First-principles data

LC-ωPBE-D3(BJ)/SMD//B3LYP-D4 run on aqueous cleavage of the Si-H bond of Si(AsH2)(SiH3)(OH)-H (a cluster model of silicon with arsenic) by OH⁻, 3 further explicit waters, etchant at 1 mol/L, associative path (remark: this method missed its lab check) finished: free energy of activation ΔG_act (25 °C, max. rise from reactants or any prior minimum) = 61.6 kJ/mol, log10(k_Eyring/s⁻¹) per bond at 25 °C with 1 mol/L etchant = 2.0